low-density amorphous InGaZnO4 (5.53 g/cm³), 11 O atoms (those within 4 Å of the defect) at interstitial H (charge -1; as H on metal; nearest metals In at 1.9 Å, In at 2.0 Å, In at 3.6 Å, In at 3.7 Å and In at 3.7 Å)
functional: r²SCAN
remark: not checked against measurements; a learned potential made the glass; usually not the lowest form at this charge; without the cell's charged background, about 0.2 eV higher per unit of positive charge
average initial-state O 1s BE shift vs. the same atoms in the defect-free cell: -0.17 eV

gas-phase reaction AlH2(Me-amd) → AlH2(CH3) + CH3NCNCH3, Me-amd: N,N'-dimethylacetamidinate
functional: CCSD(T)//PBE0-D3(BJ)
remark: not checked against measurements
molar reaction enthalpy at 298 K: 274.8 kJ mol⁻¹

wurtzite GaN with Mg on 33.3% of the cation sites and Nb on 16.7% of the cation sites, stress-free, one quasi-random Ga24Mg16Nb8N48 cell
functional: r2SCAN+rVV10
remark: this method missed its lab check
high-frequency relative permittivity ε∞ perpendicular to c: 5.81
extraordinary component of the high-frequency dielectric tensor, E ∥ c: 6.12

gaseous ZrCl3(OSiH3), name: trichloro(siloxo)zirconium
functional: ωB97M-V without VV10//ωB97X-D3(BJ)
remark: not checked against measurements
isotropic static electronic polarizability: 16.7 Å^3

two-atom system of uncharged Mo and Sn in free space, lowest electronic state found, classical scattering by the repulsive part of the potential, by centre-of-mass energy
functional: scalar-relativistic LDA
remark: not checked against measurements
momentum-transfer cross section at 100 eV: 5.27 Å²
momentum-transfer cross section at 300 eV: 3.32 Å²
momentum-transfer cross section at 1000 eV: 1.86 Å²
momentum-transfer cross section at 3000 eV: 1.01 Å²

two-atom system of uncharged Ag and Sn in free space, lowest electronic state found, relative to the separate atoms
functional: scalar-relativistic r2SCAN
remark: not checked against measurements
interatomic potential at 1.4 Å: 45.75 eV
interatomic potential at 1.5 Å: 28.98 eV
interatomic potential at 1.6 Å: 18.17 eV
interatomic potential at 1.8 Å: 6.323 eV
interatomic potential at 2 Å: 1.233 eV
interatomic potential at 2.2 Å: -0.879 eV

monoclinic (P21/c) HfO2, clamped to the polar phase's (111) plane at +2% biaxial strain, in its own lowest orientation
functional: r2SCAN+rVV10
mean Bader charge on Hf atoms: 2.72 e
mean Bader charge on O atoms: -1.36 e

reaction MoCp(CO)2* → Mo(CO)2* + (Cp)* on Mo(110) precovered with 11.4 O per nm², 1.75 nm² cell
functional: RPBE//rev-vdW-DF2
remark: the layer has a lower arrangement that the search missed; the barrier may be far too high, as the path may not begin at the reactant's lowest pose; the clean surface's cell may differ in width
TS energy shift, covered minus clean surface, gas-referenced: 3.78 eV

Hf_Mo + H adatom pair in a suspended 2H-MoS2 monolayer
functional: HSE06
remark: the same atoms are lower as another defect; the spin is unsure; such sites, shapes and spins missed their lab check
total magnetic moment (spin only) in charge state +1: 2 μB

amorphous In-Ga mixed oxide with a molar In-to-Ga ratio of 1:1, In atom (neighbours O at 2.12, 2.17, 2.18, 2.22 and 2.58 Å; nearest metal Ga at 3.30 Å; 1.95 Å from the defect) with the most spin in its sphere at an O vacancy (charge +1; the missing O was bonded to 2 In and 1 Ga; nearest metals In at 1.9 Å, In at 2.0 Å, Ga at 2.3 Å, Ga at 3.6 Å and Ga at 3.6 Å)
functional: LAK on r2SCAN geometries
remark: a learned potential made the glass; this form is never the stable one in HSE06
s-channel spin population in the atom's projector augmented-wave sphere: 0.121 electrons
p component of the local spin magnetization in the PAW sphere: 0.065 electrons
net spin of d character in the atom's projector augmented-wave sphere: 0.005 electrons

Ga vacancy near the interface of Al2O3 on GaN(0001), 4.2 Å into the GaN from interface 2, the N face, (000-1), of GaN against Al2O3, at a site bonded to 4 N
functional: HSE06
remark: one site in one model; a metastable level; the defect moves or rebonds away from this site; includes a wider rearrangement of the stack; not converged with the cell's size; this method missed its lab check
defect transition level (+3/+2) above EV of GaN: 1.28 eV
energy from the +3/+2 defect transition level up to the GaN CBM: 1.93 eV
Et − Ev (+3/+2), a-Al2O3: 2.76 eV
Ec − E(+3/+2), amorphous Al2O3: 2.68 eV

diamond (C), substitutional S (S_C)
functional: G₀W₀@r2SCAN + r2SCAN relaxation energies
remark: an unsure finite-size correction; the host's gap may be too narrow; not converged with the cell's size; not checked against measurements
transition level ε(+2/+1) measured from the VBM: 2.85 eV